When interstitial O in a stack of orthorhombic Hf0.5Zr0.5O2 between TiN(111) electrodes (1.2 Å from the outermost electrode layer at interface 2, areal density 6.3×10¹³ cm⁻²) is calculated with DFT-PBEsol (remark: one site in one model; the oxide holds a little charge at the Fermi level; only its sign was checked against measurements), the shift of the electron barrier (positive if the effective work function rises) is -0.01 eV.

We ran DFT (r2SCAN) on titanium on hafnium's site in a stack of monoclinic HfO2(010) sandwiched between TiN(001) electrodes with 3.7 more oxygen atoms per nm² (in monoclinic HfO2, 3.2 Å from the outermost electrode layer at interface 1, site with 6 O nearest neighbours, areal density 9.4×10¹³ cm⁻²) (remark: one site in one model; only its sign was checked against measurements) and found that its shift of the electron barrier (positive if the effective work function rises) is 0.02 eV.

When interstitial N in a stack of monoclinic ZrO2(010) between TiN(001) electrodes (2.0 Å from the electrode's outer plane at interface 1, 9.2×10¹³ per cm²) is calculated with DFT (r2SCAN) (remark: one site in one model; the defect moves or rebonds away from this site; only its sign was checked against measurements), the shift of the electron barrier (positive if the effective work function rises) is 0.40 eV.